Within HSE06, an interstitial Ni atom (Niᵢ) in Ga1 N1 (chemical potentials referenced to the elemental phases) (remark: a lower state may be missing; a hybrid suits this metal reservoir poorly; not checked against measurements) is found to have a midgap formation energy of 3.69 eV, an equilibrium charge state for a mid-gap Fermi level of 1 e, an E_form at the VBM (q = +2) of 0.81 eV, an E_form at the VBM (q = +1) of 2.09 eV and an E_form at the VBM (q = 0) of 4.49 eV.